Simulation summary

Within r2SCAN+rVV10, Ba3BeZr6Cl18 (R-3c, rhombohedral) is found to have a field gradient Vzz (Be) of -0.015 ×10²¹ V/m², a field gradient's asymmetry (Be) of 0.00, a quadrupole coupling size (Be) of 0.019 MHz, a highest NQR line (Be) of 0.009 MHz, a field gradient Vzz (Zr) of -11.1 ×10²¹ V/m² and a field gradient's asymmetry (Zr) of 0.18.

Within DFT-r2SCAN, Ru2PdPt9 (P4/mmm, tetragonal) is found to have a magnetic moment of 0.00 μB per atom.

Within DFT-r2SCAN, Bi2CuPdO6 (P21/c, monoclinic) is found to have a sizes of spin moments (with spin-orbit coupling, Cu) of 0.54 μB.

Within DFT-r2SCAN, Y2TaNbGe2 (P-4m2, tetragonal) is found to have a bulk modulus of 110 GPa.